Computed values

MgGeO3 [R32], constrained to the MgSiO3 lattice / DFT-PBEsol / lowest optical-branch frequency at the BZ center (negative for an imaginary mode): 243.5 cm-1
Sn2GeSi5 [Cmm2] / SCAN+rVV10 / electron effective mass m*: 0.32 m_0
Ag5Pt [P-6m2] / DFT-r2SCAN / V/N: 17 A^3/atom
SrAc2S2H4 [I4/mmm] / PBEsol+D3(BJ)+SOC / K0: 70 GPa